DFT results

## hcp Ru asymmetric 70° GB (10 -6 -4 1)/(8 -6 -2 -9) with interstitial O, site ranked 2 of 137 from the most stable by a learned potential, 0.99 solute atoms per nm²
DFT (PBEsol) results
remark: not checked against measurements
segregation energy from its most stable site in bulk Ru (negative if bound): -2.56 eV